When tetragonal Ca2CuO2I2 (I4/mmm, #139) is calculated with r²SCAN+rVV10, the electron effective mass in the ab plane is 0.84 mₑ.